Calculated properties

Within one-shot HSE06 on r²SCAN+rVV10 orbitals and geometries, a free-standing (011) film of 8 cation layers cut from polar orthorhombic (Pca21) HfO2 (polar axis c, with 1 × (OH⁻ added on the positive face and H⁺ added on the negative face) per 37 Å² cell) (remark: not checked against measurements; sensitive to the arrangement of H; the k-mesh can miss a band edge) is found to have an ionization energy (IE) of the surface toward which the polarization points of 7.72 eV, a VBM depth below the vacuum level of the negative polar face of 6.40 eV, an electron affinity of the positive polar surface of 2.55 eV, an E_vac − E_CBM at the negative polar face of 1.23 eV and a calculated bandgap energy (counting any surface states) of 5.16 eV.
Within one-shot HSE06 on r²SCAN+rVV10 orbitals and geometries, an antipolar Pbca ZrO2 (100) slab in vacuum (6 cation layers) (indices defined for lattice constants 10.1, 5.3, 5.1 Å, nothing adsorbed) (remark: not checked against measurements; the k-mesh can miss a band edge) is found to have a mean IE of the two faces of 8.13 eV, an electron affinity χ (two-surface average) of 2.86 eV and a calculated bandgap energy (counting any surface states) of 5.27 eV.
a freestanding (-101)-oriented monoclinic Hf0.5Zr0.5O2 (P21/c) thin film with a thickness of 8 cation layers (Hf and Zr on alternating planes, each surface covered with 3 NH3 per 35 Å² cell) was studied in r²SCAN+rVV10 (remark: not checked against measurements; some molecules are loosely bound and turn easily; sensitive to the arrangement of H; the k-mesh can miss a band edge), where its mean IE of the two faces equals 4.75 eV, its electron affinity χ (two-surface average) equals 0.64 eV and its calculated bandgap energy (counting any surface states) equals 4.11 eV.